Compound, Symmetry, Functional, Electron mass (in the ab plane) [m_e], Electron mass (along c) [m_e]
Hg3HfSe2Cl6, "P-3m1, No. 164", r2SCAN+rVV10, 0.79, 1.8
Cs2PdPoO6, "P-3m1, No. 164", DFT (r2SCAN), 3.2, 4.1
TlCuPtCl6, "P312, No. 149", r2SCAN+rVV10, 1.5, 1.3
RbKEu2Bi2, "P4mm, No. 99", r2SCAN+rVV10, 0.73, 0.80